Calculated properties

hybrid DFT (HSE06) predicts that a B_Si-C_Si pair in 4H-silicon carbide (4H polytype, charge 0, spin 1/2, on the quasi-cubic site of Si and the quasi-cubic site of Si, about C1 symmetry, nucleus: C with 1 C at 1.67 Å and 3 Si at 1.92 to 1.94 Å, 2.53 Å from the atom with the most spin) has a carbon-13 contact hyperfine coupling of 48.7 MHz, a ¹³C anisotropic hyperfine parameter b (A∥ = a + 2b) of 5.67 MHz, a N↑ − N↓ in the atom's Voronoi cell of 0.055 electrons, a PAW-sphere s spin population of the atom of 0.008 electrons and a site-projected net spin of p character (PAW sphere) of 0.030 electrons.

DD-PBE0 on HSE06 geometries predicts that S on C's site next to interstitial H in C [Fd-3m] (charge 0, spin 1/2, about Cs symmetry, nucleus: C with 4 C at 1.54 to 1.57 Å, 2.8 Å from the atom with the most spin) has a carbon-13 contact hyperfine coupling of 19.0 MHz, a ¹³C anisotropic hyperfine parameter b (A∥ = a + 2b) of 0.56 MHz and a N↑ − N↓ in the atom's Voronoi cell of 0.011 electrons.

PBEsol on HSE06 geometries gives a C_B-V_N pair in boron nitride [F-43m] (charge +1, spin 1/2, about C3v symmetry, nucleus: C with 3 N at 1.47 Å, part of the defect and with the most spin) a carbon-13 contact hyperfine coupling of 339 MHz, a ¹³C anisotropic hyperfine parameter b (A∥ = a + 2b) of 56.5 MHz and a N↑ − N↓ in the atom's Voronoi cell of 0.508 electrons.

DD-PBE0 on HSE06 geometries predicts that a C_O-Ga_In pair in bixbyite indium sesquioxide (charge +3, spin 1/2, on the In site with 6 O at a mean 2.19 Å, about C1 symmetry, nucleus: C with 2 O at 1.27 Å and 1 Ga at 1.91 Å, part of the defect, 4.35 Å from the atom with the most spin) (remark: probably depends on the cell's size) has a carbon-13 contact hyperfine coupling of 14.3 MHz, a ¹³C anisotropic hyperfine parameter b (A∥ = a + 2b) of 2.63 MHz and a N↑ − N↓ in the atom's Voronoi cell of 0.024 electrons.